Computed values

Within r2SCAN+rVV10, a free-standing HfO2 slab (parent phase: tetragonal P42/nmc, orientation: (110), cation layers: 8) (indexed on a 3.6 × 3.6 × 5.2 Å cell, bare) (remark: not checked against measurements; it may have no barrier to the lower form; only metastable) is found to have a spacing between cation layers 1 and 2 (counted from the surface, mean of both faces) of 2.606 Å, a spacing between cation layers 2 and 3 (counted from the surface, mean of both faces) of 2.571 Å, a spacing between cation layers 3 and 4 (counted from the surface, mean of both faces) of 2.538 Å and a spacing between cation layers 4 and 5 (counted from the surface, mean of both faces) of 2.529 Å.
Within r2SCAN+rVV10, a free-standing (001) film of 6 cation layers cut from monoclinic (P21/c) ZrO2 (bare) (remark: not checked against measurements) is found to have a spacing between cation layers 1 and 2 (counted from the surface, mean of both faces) of 2.658 Å, a spacing between cation layers 2 and 3 (counted from the surface, mean of both faces) of 2.651 Å and a spacing between cation layers 3 and 4 (counted from the surface, mean of both faces) of 2.646 Å.
a free-standing (100) slab of monoclinic (P21/c) Hf0.5Zr0.5O2 with 6 cation layers (Hf and Zr in alternate planes, with 2 HCl taken up on each face per 27 Å² cell) was studied in r2SCAN+rVV10 (remark: not checked against measurements), where its spacing between cation layers 1 and 2 (counted from the surface, mean of both faces) equals 2.239 Å, its spacing between cation layers 2 and 3 (counted from the surface, mean of both faces) equals 2.789 Å and its spacing between cation layers 3 and 4 (counted from the surface, mean of both faces) equals 2.250 Å.